Simulation summary

We ran SevenNet-l3i5+D3(BJ) (machine-learned potential) on MgAgAlSe3 (No. 8) (Cm-type order, 57% pairs of dissimilar atoms) and found that its total energy minus that of the Cm configuration in which 71% of pairs are unlike is 59.27 meV atom⁻¹.